Computed values

polar orthorhombic (Pca21) Hf0.5Zr0.5O2 with Ga on 3.12% of the cation sites, Sc on 3.12% of the cation sites and compensating vacancies on 1.56% of the O sites, stress-free, one quasi-random Hf15Zr15GaScO63 cell / r²SCAN+rVV10 / average effective coordination number of Ga 4.4 / average bond distance of Ga to its bonded neighbors 1.935 Å / average effective coordination number of Hf 6.7 / average bond distance of Hf to its bonded neighbors 2.132 Å / average effective coordination number of Zr 6.6 / average bond distance of Zr to its bonded neighbors 2.138 Å
non-crystalline In–Ga–Zn oxide with [In]:[Ga]:[Zn] = 5:1:6, O atom (bonded to 2 In and 1 Zn; 3.11 Å from the defect) at an O vacancy holding one H (charge -1; as H on metal; the missing O was bonded to 1 In, 1 Ga and 2 Zn; nearest metals Zn at 2.0 Å, In at 2.1 Å, Zn at 2.3 Å, Ga at 2.4 Å and Zn at 2.9 Å) / LAK on r²SCAN geometries (remark: such values missed their lab check; a learned potential made the glass; it may ionize in a larger cell; metals trap two of the electrons, and in HSE06 such forms are almost never as stable as charge +1) / C_Q(¹⁷O) 3.82 MHz